| Compound | Space group | Theory | Result |
|---|---|---|---|
| Rb3OsBr2F6 | P-3m1 | DFT (r2SCAN) | minimum Os–F interatomic distance 1.89 angstrom; minimum Rb–F interatomic distance 3.24 angstrom; minimum Rb–Br interatomic distance 3.35 angstrom |
| hexagonal Ti6AuAs2 | P-62m, No. 189 | DFT (r2SCAN) | minimum Ti–Au interatomic distance 2.56 angstrom; minimum Ti–As interatomic distance 2.60 angstrom |
| HfFeRhAl | F-43m | DFT (r2SCAN) | minimum Fe–Al interatomic distance 2.66 angstrom; minimum Hf–Fe interatomic distance 2.66 angstrom; minimum Hf–Rh interatomic distance 2.66 angstrom |
| trigonal Mg6Rh2Au | P-3m1, No. 164 | DFT (r2SCAN) | minimum Mg–Au interatomic distance 2.61 angstrom; minimum Mg–Rh interatomic distance 2.69 angstrom |
| monoclinic Cs3RuF6 | C2/m, No. 12 | DFT (r2SCAN) | minimum Ru–F interatomic distance 2.00 angstrom; minimum Cs–F interatomic distance 2.84 angstrom |
| Mg3V2Al18 | Fd-3m | DFT (r2SCAN) | minimum V–Al interatomic distance 2.57 angstrom; closest Al–Al contact distance 2.69 angstrom; minimum Mg–Al interatomic distance 3.10 angstrom; closest Mg–Mg contact distance 3.13 angstrom |
| orthorhombic SrAl2Si2 | Pnma, No. 62 | DFT (r2SCAN) | minimum Al–Si interatomic distance 2.48 angstrom; minimum Sr–Si interatomic distance 3.19 angstrom |
| Sc8Ge3AsTe4 | R-3m | DFT (r2SCAN) | minimum Sc–Ge interatomic distance 2.72 angstrom; minimum Sc–As interatomic distance 2.75 angstrom; minimum Sc–Te interatomic distance 2.98 angstrom |
| tetragonal HfNiCu | I4mm, No. 107 | DFT (r2SCAN) | minimum Hf–Cu interatomic distance 2.63 angstrom; minimum Hf–Ni interatomic distance 2.65 angstrom |
| tetragonal ordered CuIn1.5Ga0.5 | P-4m2, No. 115 | DFT (r2SCAN) | minimum Cu–Ga interatomic distance 2.63 angstrom; minimum Cu–In interatomic distance 2.63 angstrom |
| tetragonal ScTiFe2 | P4/mmm, No. 123 | DFT (r2SCAN) | minimum Ti–Fe interatomic distance 2.60 angstrom; minimum Sc–Fe interatomic distance 2.84 angstrom |
| rhombohedral Rb3Tm3ThTe8 | R-3m, No. 166 | r²SCAN+rVV10 | minimum Tm–Te interatomic distance 3.05 angstrom; minimum Th–Te interatomic distance 3.14 angstrom; minimum Rb–Te interatomic distance 3.62 angstrom |
| hexagonal Sc3RhAl3Si2 | P-62m, No. 189 | DFT (r2SCAN) | minimum Al–Si interatomic distance 2.56 angstrom; minimum Rh–Al interatomic distance 2.57 angstrom; minimum Sc–Rh interatomic distance 2.76 angstrom |
| hexagonal HfNbB4 | P6/mmm, No. 191 | DFT (r2SCAN) | closest B–B contact distance 1.80 angstrom; minimum Nb–B interatomic distance 2.45 angstrom; minimum Hf–B interatomic distance 2.50 angstrom |
| Ba28In11 | Imm2 | DFT (r2SCAN) | minimum Ba–In interatomic distance 3.47 angstrom |
| C5H6Cl2GaN | P-1 | r²SCAN+rVV10 | minimum H–C interatomic distance 1.08 angstrom; minimum N–C interatomic distance 1.34 angstrom; minimum H–Ga interatomic distance 1.53 angstrom; minimum Ga–Cl interatomic distance 2.20 angstrom |
| rhombohedral K3Sm3ThSe8 | R-3m, No. 166 | r²SCAN+rVV10 | minimum Th–Se interatomic distance 2.92 angstrom; minimum Sm–Se interatomic distance 2.93 angstrom; minimum K–Se interatomic distance 3.30 angstrom |
| Sc5Mg2Pd2Ag | P4/mbm | DFT (r2SCAN) | minimum Sc–Pd interatomic distance 2.66 angstrom; minimum Sc–Ag interatomic distance 2.92 angstrom; minimum Mg–Pd interatomic distance 3.09 angstrom |
| Ca3La2Pd4 | P21/c | DFT (r2SCAN) | closest Pd–Pd contact distance 2.77 angstrom; minimum Ca–Pd interatomic distance 2.92 angstrom; minimum La–Pd interatomic distance 3.03 angstrom |
| orthorhombic V4As2N | Pbam, No. 55 | DFT (r2SCAN) | minimum V–N interatomic distance 1.97 angstrom; minimum V–As interatomic distance 2.47 angstrom |
| orthorhombic Y4RhPt3 | Pmm2, No. 25 | DFT (r2SCAN) | minimum Y–Rh interatomic distance 2.81 angstrom; closest Pt–Pt contact distance 2.85 angstrom; minimum Rh–Pt interatomic distance 2.86 angstrom; minimum Y–Pt interatomic distance 2.91 angstrom |
| orthorhombic Ni2Al | Pnma, No. 62 | DFT (r2SCAN) | minimum Ni–Al interatomic distance 2.41 angstrom |
| monoclinic C14H10MnN6O4 | Cc, No. 9 | r²SCAN+rVV10 | minimum N–H interatomic distance 1.04 angstrom; minimum C–H interatomic distance 1.08 angstrom; minimum C–O interatomic distance 1.24 angstrom; closest N–N contact distance 1.31 angstrom; minimum C–N interatomic distance 1.36 angstrom; minimum Mn–N interatomic distance 2.18 angstrom |
| monoclinic C20S2F14 | C2/m, No. 12 | r²SCAN+rVV10 | minimum C–F interatomic distance 1.33 angstrom; closest C–C contact distance 1.38 angstrom; minimum C–S interatomic distance 1.73 angstrom |
| monoclinic C20H12Cl4N2 | P21/c, No. 14 | r²SCAN+rVV10 | minimum C–H interatomic distance 1.08 angstrom; minimum C–N interatomic distance 1.28 angstrom; closest C–C contact distance 1.38 angstrom; minimum C–Cl interatomic distance 1.73 angstrom |
| HfPdIn5 | P4/mmm | DFT (r2SCAN) | minimum Pd–In interatomic distance 2.78 angstrom; closest In–In contact distance 3.03 angstrom; minimum Hf–In interatomic distance 3.10 angstrom |
| La2AsP | P4/mmm | r²SCAN+rVV10 | minimum La–As interatomic distance 3.06 angstrom; minimum La–P interatomic distance 3.06 angstrom |
| tetragonal Yb2Pd2In | P4/mbm, No. 127 | DFT (r2SCAN) | closest Pd–Pd contact distance 2.79 angstrom; minimum Yb–Pd interatomic distance 2.86 angstrom; minimum Pd–In interatomic distance 2.93 angstrom |
| orthorhombic CaMnOSe | Pnma, No. 62 | DFT (r2SCAN) | minimum Mn–O interatomic distance 1.95 angstrom; minimum Ca–O interatomic distance 2.30 angstrom; minimum Mn–Se interatomic distance 2.58 angstrom |
| monoclinic Na2ErSbS4 | P2/m, No. 10 | DFT (r2SCAN) | minimum Er–S interatomic distance 2.72 angstrom; minimum Sb–S interatomic distance 2.75 angstrom; minimum Na–S interatomic distance 2.89 angstrom |
| monoclinic In(NO3)3 (indium nitrate) | Cc, No. 9 | DFT (r2SCAN) | minimum N–O interatomic distance 1.21 angstrom; minimum In–O interatomic distance 2.18 angstrom |
| orthorhombic Cs2RbOF | Cmcm, No. 63 | r²SCAN+rVV10 | minimum Rb–F interatomic distance 2.74 angstrom; minimum Rb–O interatomic distance 2.78 angstrom; minimum Cs–O interatomic distance 2.82 angstrom |